Calculated properties

PBEsol on rescaled r2SCAN geometries predicts that one S atom captured by the Ni monovacancy in Ni₂Al₃ (P-3m1, trigonal) (remark: not checked against measurements; the lowest interstitial has a host atom off its site, which may take a high barrier to reach; in the undisturbed crystal it would dissolve less, bind to vacancies more strongly and perhaps move faster) has a base-10 logarithm of the number of vacancies per host atom needed to bind half of the sulfur atoms at 100 °C of -16.7, a base-10 logarithm of the number of vacancies per host atom needed to bind half of the sulfur atoms at 400 °C of -9.2 and a base-10 logarithm of the number of vacancies per host atom needed to bind half of the sulfur atoms at 800 °C of -5.7.
RPBE on rescaled r2SCAN geometries predicts that S trapped at a vacancy of Si in ZrSi2 (Cmcm) (the lowest of the inequivalent Si sites) (remark: not checked against measurements; includes the vacancy's move to another kind of site) has a base-10 logarithm of the number of vacancies per host atom needed to bind half of the sulfur atoms at 100 °C of -47.8, a base-10 logarithm of the number of vacancies per host atom needed to bind half of the sulfur atoms at 400 °C of -26.6 and a base-10 logarithm of the number of vacancies per host atom needed to bind half of the sulfur atoms at 800 °C of -16.7.
r²SCAN gives one S atom captured by the Ru monovacancy in Ru₂Al₃ (I4/mmm, tetragonal) (remark: not checked against measurements) a base-10 logarithm of the number of vacancies per host atom needed to bind half of the sulfur atoms at 100 °C of -45.1, a base-10 logarithm of the number of vacancies per host atom needed to bind half of the sulfur atoms at 400 °C of -25.3 and a base-10 logarithm of the number of vacancies per host atom needed to bind half of the sulfur atoms at 800 °C of -16.1.